Computed values

With vdW-DF-cx, we obtain for trigonal BiPdSbO6 in P312 an atomic volume of 13.2 Å³/atom.